## MnGeO<sub>4</sub> (P4/m)
DFT (r2SCAN) results
shear modulus: 57 GPa
Young's modulus: 151 GPa

## NaSr2Si2PN6 (P21/c)
DFT (PBEsol) results
shear modulus: 30 GPa
Young's modulus: 81 GPa

## Sr<sub>2</sub>La<sub>2</sub>As<sub>3</sub> (R-3m)
r²SCAN+rVV10 results
shear modulus: 14.7 GPa
Young's modulus: 37.9 GPa

## ordered Cd<sub>0.5</sub>Zn<sub>0.5</sub>GeO<sub>3</sub> (R-3)
DFT (r2SCAN) results
shear modulus: 55 GPa
Young's modulus: 149 GPa

## pentatungsten trisilicide (W<sub>5</sub>Si<sub>3</sub>) (P4/nmm)
DFT (r2SCAN) results
shear modulus: 177 GPa
Young's modulus: 436 GPa

## BaIrAl (P4/nmm)
r²SCAN+rVV10 results
shear modulus: 17 GPa
Young's modulus: 43 GPa

## LiZr<sub>2</sub>TaC<sub>2</sub>O<sub>2</sub> (R-3m)
DFT (PBEsol) results
shear modulus: 99 GPa
Young's modulus: 248 GPa

## Ge<sub>2</sub>VO<sub>6</sub> (P4<sub>2</sub>/mnm)
r²SCAN+U results
shear modulus: 149 GPa
Young's modulus: 374 GPa

## Zn<sub>3</sub>H<sub>2</sub>O<sub>2</sub> (P-4m2)
DFT (r2SCAN) results
shear modulus: 22 GPa
Young's modulus: 54 GPa

## Li<sub>3</sub>InGa<sub>2</sub>O<sub>6</sub> (C2/m)
r²SCAN+rVV10 results
shear modulus: 72 GPa
Young's modulus: 183 GPa

## CuGePSe (Pca21)
DFT (r2SCAN) results
shear modulus: 41 GPa
Young's modulus: 105 GPa

## NaY<sub>2</sub>OF<sub>5</sub> (P3m1)
DFT (r2SCAN) results
shear modulus: 42 GPa
Young's modulus: 105 GPa